{"formula": "In3AsSe3", "sg": "R3m", "case": "(01-11) surface", "xc": "r2SCAN+rVV10", "surface energy [J/m2]": 0.4}
{"formula": "Ca2MnZn2As2O2", "sg": "I4/mmm, No. 139", "case": "(1 0 3)-oriented surface", "xc": "r²SCAN", "surface energy [J/m2]": 0.7}
{"formula": "Sc3AlO6", "sg": "R-3, No. 148", "case": "(11-23)-oriented surface", "xc": "r²SCAN", "surface energy [J/m2]": 1.5}
{"formula": "NiAuGe2", "sg": "P-3m1, No. 164", "case": "(01-11)-oriented surface, no spin", "xc": "r²SCAN", "surface energy [J/m2]": 1.1}
{"formula": "BiAs", "sg": "R3m, No. 160", "case": "(01-15)-oriented surface", "xc": "r2SCAN+D4", "surface energy [J/m2]": 0.5}
{"formula": "Lu2Mo4O15", "sg": "P21/c, No. 14", "case": "(0 1 0)-oriented surface", "xc": "r²SCAN", "surface energy [J/m2]": 0.6}
{"formula": "LaNi2In2", "sg": "P4/nmm, No. 129", "case": "(1 0 2)-oriented surface, no spin", "xc": "r²SCAN", "remark": "perhaps lowered by a distortion", "surface energy [J/m2]": 1.1}
{"formula": "Li2GeS3", "sg": "Cmc21, No. 36", "case": "(1 1 0)-oriented surface", "xc": "r²SCAN", "surface energy [J/m2]": 0.4}
{"formula": "spinel MgCo2O4", "case": "(1 0 0)-oriented surface, no spin", "xc": "r2SCAN+U", "remark": "may be polar", "surface energy [J/m2]": 2.4}
{"formula": "NaPb4S5", "sg": "Immm, No. 71", "case": "(0 1 1)-oriented surface", "xc": "r2SCAN+rVV10", "surface energy [J/m2]": 0.5}
{"formula": "D03 Fe3Si", "case": "(2 1 0)-oriented surface", "xc": "r²SCAN", "surface energy [J/m2]": 2.3}
{"formula": "NaC10NF14", "sg": "P-1, No. 2", "case": "(0 1 1)-oriented surface", "xc": "r²SCAN", "surface energy [J/m2]": 0.0}
{"formula": "CaCu3Ga2", "sg": "P6/mmm, No. 191", "case": "(10-10)-oriented surface", "xc": "r²SCAN", "surface energy [J/m2]": 1.1}
{"formula": "Lu4Ni2C5", "sg": "Pmm2", "case": "(120) surface, no spin", "xc": "r²SCAN", "surface energy [J/m2]": 1.9}
{"formula": "Y2In", "sg": "P63/mmc, No. 194", "case": "(11-20)-oriented surface", "xc": "r2SCAN+rVV10", "surface energy [J/m2]": 1.1}
{"formula": "SrSb3", "sg": "C2/m, No. 12", "case": "(1 1 1)-oriented surface", "xc": "r²SCAN", "surface energy [J/m2]": 0.4}
{"formula": "cubic GeTe", "sg": "Fm-3m, No. 225", "case": "(1 0 0)-oriented surface", "xc": "r²SCAN", "surface energy [J/m2]": 0.2}
{"formula": "Hf2NbAl", "sg": "Cmcm", "case": "(110) surface", "xc": "r²SCAN", "surface energy [J/m2]": 2.0}
{"formula": "Lu3Se2S2", "sg": "C2/m", "case": "(101) surface", "xc": "r2SCAN+rVV10", "surface energy [J/m2]": 0.8}
{"formula": "PdInSn2", "sg": "P4/mmm", "case": "(001) surface", "xc": "r2SCAN+rVV10", "remark": "perhaps lowered by a distortion", "surface energy [J/m2]": 0.2}
{"formula": "Ag2InBSe4", "sg": "I-4, No. 82", "case": "(1 0 1)-oriented surface", "xc": "r²SCAN", "surface energy [J/m2]": 0.3}
{"formula": "Li2MgBr4", "sg": "Cmmm, No. 65", "case": "(1 1 0)-oriented surface", "xc": "r2SCAN+rVV10", "surface energy [J/m2]": 0.3}
{"formula": "KCuSe", "sg": "P63/mmc, No. 194", "case": "(11-24)-oriented surface", "xc": "r2SCAN+rVV10", "surface energy [J/m2]": 0.5}
{"formula": "Rh3CuAl2", "sg": "P4/mmm, No. 123", "case": "(1 1 1)-oriented surface", "xc": "r²SCAN", "surface energy [J/m2]": 2.4}